DFT results

When an extra Rh atom in amorphous sp²-bonded BN (charge 0, mean over cells' lowest sites) is calculated with r²SCAN (remark: this method missed its lab check; the glass is a bond-switching model; the guest binds to a flaw of the glass in some cells), the distance from Rh to its nearest atom is 1.99 Å.